Within rev-vdW-DF2, the elementary step cyclo[CH(SiCl2)CHCHCHCH]* → cyclo[CH(SiCl)CHCHCHCH]* + Cl* on Si-terminated C49 TiSi2(021), axes a < c < b (remark: not checked against measurements) is found to have a ΔE of reaction with adsorbates at infinite separation of -0.62 eV.
Within BEEF-vdW on rev-vdW-DF2 geometries, an ordered monolayer of the alkyne C14H26 (Ge-H* + R-C≡CH → Ge-CH=CHR*, R = dodecyl) on H-passivated Ge(111) surface with one H per top-layer Ge (surface density 3.61 molecules per nm², 1 in each cell) (remark: this kind of calculation missed its lab check; such changes were mostly too negative) is found to have a Φ_coated − Φ_uncoated (step in E_vac at zero band bending) of -0.87 eV.
Within PBE0-D3(BJ)/SMD//B3LYP-D4 with no outer waters, the reaction [Ce(H2O)8]³⁺ + CO3²⁻ ⇌ [Ce(CO3)(H2O)7]⁺ + H2O in aqueous solution (ligand, in any protonation state: carbonate) (remark: the same calculation in ωB97M-V/SMD missed its lab check; the method's mean absolute error on like measurements is 10.0 log units) is found to have a log K for binding at 25 °C of 18.0.
Au adatom at a close-packed Ni(100) step was studied in transition-state theory on RPBE (remark: the same calculation in r2SCAN+rVV10 missed its lab check on barriers), where its edge-diffusion jump rate per path along the base of the step at 25 °C equals 5.6e+08 s⁻¹, its edge-diffusion jump rate per path along the base of the step at 100 °C equals 2.9e+09 s⁻¹, its edge-diffusion jump rate per path along the base of the step at 250 °C equals 1.8e+10 s⁻¹ and its edge-diffusion jump rate per path along the base of the step at 400 °C equals 5.1e+10 s⁻¹.
Within DFT-r2SCAN, the Hf_Al-Hf_Al associate in α-Al2O3 [#167] (most favourable atomic arrangement for each defect charge) (remark: the supercell may bias an open shell's anisotropy; not checked against measurements) is found to have a strain derivative of the defect formation energy, dE_f/dε, for biaxial tension in the (001) plane, q = +1, EF at the VBM of -555 meV/% and a linear coefficient of E_f(ε) for uniaxial stress in the [100] direction, ε > 0 in tension, charge state +1, εF at the VBM of -196 meV/%.
thermal ALD of MoSi2 on Si-terminated hexagonal MoSi2(10-11) from Mo(N(CH3)2)4, then Si2Cl6, then H2 (doses: 10 Pa for 2 s then 100 Pa for 10 s then 100 Pa for 10 s, with 5 s purges) was studied in a mean-field microkinetic model on r2SCAN+rVV10//rev-vdW-DF2 (worse than guessing on published processes) (remark: this model missed its lab check; growth from the precursor alone may be false; the model has no sink for the precursor's carbon, so any that stays limits growth; saturation is unsure, as dense layers rebuild the surface; unlimited, CVD-like growth from an endless supply of gas, off the film's composition, with solid MoC favoured), where its net Mo gain per ALD cycle at a substrate temperature of 100 °C equals 7.2 atoms/nm², its net Si gain per ALD cycle at a substrate temperature of 100 °C equals 0.00 atoms/nm², its net Mo gain per ALD cycle at a substrate temperature of 400 °C equals 120000 atoms/nm² and its net Si gain per ALD cycle at a substrate temperature of 400 °C equals 0.40 atoms/nm².
The ligand transfer O* + SiF4 → O-SiF3* + F*, which hands F to a top Zr atom (originally bonded to 6 O) on bare monoclinic ZrO2(-111) (1.33 nm² cell) was studied in HSE06-D3(BJ)//r2SCAN+rVV10 (remark: not checked against measurements; a higher saddle may lie on the way; the saddle covers only a later part of the step; the saddle covers only part of the step), where its reverse activation energy equals 0.26 eV.
Within dielectric-dependent range-separated hybrid r2SCAN, C on N's site beside a vacancy of N in free-standing monolayer h-BN (remark: the conduction band edge is a weakly bound state; such values missed their lab check) is found to have a (0/+) donor level below the conduction band of 5.93 eV and a (-/0) acceptor level below the conduction band of 1.68 eV.
An ordered monolayer of the sulfonic acid C10H5F17O3S (R-SO3H → RSO3* + ½ H2, R = 1H,1H,2H,2H-perfluorodecyl) on clean (100) facet of TiN was studied in BEEF-vdW on rev-vdW-DF2 geometries (remark: not checked against measurements; a small difference, which magnifies errors), where its reaction energy ΔEr per molecule inserted into the monolayer (from 2.80 to 3.20 molecules/nm², negative if downhill) equals -2.5 eV and its reaction energy ΔEr per molecule inserted into the monolayer (from 3.20 to 3.74 molecules/nm², negative if downhill) equals -3.7 eV.
The reaction Ga* + 3 F* + PEt3(g) → Ga vacancy + GaF3(PEt3)(g) at a top Ga atom (originally bonded to 5 F) on 5-fold site on the GaF3(01-12) surface (surface area of 2.01 nm² per cell) was studied in ωB97M-V//r2SCAN+rVV10 (remark: not checked against measurements), where its overall reaction energy, normalized per atom removed equals 2.70 eV.
An In atom (with a share of the trapped electrons; neighbours O at 2.06, 2.21, 2.41 and 2.42 Å; nearest metal In at 2.85 Å; 2.13 Å from the defect) at an O vacancy with one H 2.1 Å away (charge -1; as H on metal; the missing O was bonded to 2 In, 1 Ga and 1 Zn; the metals nearest to the vacant site are In at 1.3 Å, In at 2.1 Å, Ga at 2.3 Å, Zn at 2.7 Å and Ga at 3.4 Å) in a-InGaZnO4 model prepared by cooling at 3 K/ps was studied in r2SCAN ΔSCF (remark: not checked against measurements; a learned potential made the glass; metals trap two of the electrons, and in HSE06 such forms are almost never as stable as charge +1; without the cell's charged background, about 0.2 eV higher per unit of positive charge), where its ΔBE(In 3d) relative to the In mean in the defect-free film equals -0.30 eV.
Within DFT-r2SCAN, an O atom (bonded to 3 In and 1 Zn; 3.23 Å from the defect) at an O vacancy with one H 4.4 Å away (charge -1; as H on metal; the missing O was bonded to 3 In; the metals nearest to the vacant site are In at 1.5 Å, In at 2.2 Å, Ga at 2.5 Å, In at 2.7 Å and In at 3.5 Å) in a-In–Ga–Zn–O with cation ratio In:Ga:Zn = 3:1:2 (remark: such values missed their lab check; a learned potential made the glass; it may ionize in a larger cell; metals trap two of the electrons, and in HSE06 such forms are almost never as stable as charge +1; includes a lasting rearrangement of the glass) is found to have a C_Q(¹⁷O) of 2.42 MHz and an electric field gradient asymmetry parameter of 0.81.
wurtzite ZnO with 4.17% Co on the cation sublattice (fully relaxed, single Zn46Co2O48 SQS) was studied in DFT (LDA) (remark: not checked against measurements), where its lattice parameter a equals 3.186 angstrom and its c lattice parameter equals 5.153 angstrom.
a near-interface V_O for SiO2 on polar 4H-SiC faces, model 3 (0.6 Å into the amorphous SiO2 from interface 2, the C face, (000-1), of 4H-SiC against SiO2, total charge +1, reaction: among the atoms of Si-H-C, a step that breaks C-H and Si-H and forms C-Si and O-H) was studied in DFT-HSE06 (remark: one path at one site in one model; a more direct path may be much lower; the products have a lower arrangement; not checked against measurements), where its reverse activation energy equals 1.10 eV.
Within DFT-PBEsol, polar Pca2₁ HfO2 with cation-site fractions of 3.12% Mg and 6.25% Nb (fully relaxed, single Hf29Nb2MgO64 SQS) (remark: not checked against measurements) is found to have a Hill bulk modulus, BH of 212 GPa and a G_VRH of 110 GPa.
Within DFT-r2SCAN, an In atom (bonded to 6 O; 3.10 Å from the defect) at interstitial H (charge +1; as a hydroxyl; nearest metals In at 2.4 Å, In at 2.6 Å, Ga at 2.8 Å, In at 2.8 Å and In at 3.0 Å) in amorphous indium-gallium oxide (3:1 In:Ga) (remark: such values missed their lab check, which had only other elements; a learned potential made the glass; includes a lasting rearrangement of the glass) is found to have a ¹¹⁵In quadrupolar coupling constant C_Q of -376 MHz and an electric field gradient asymmetry parameter of 0.67.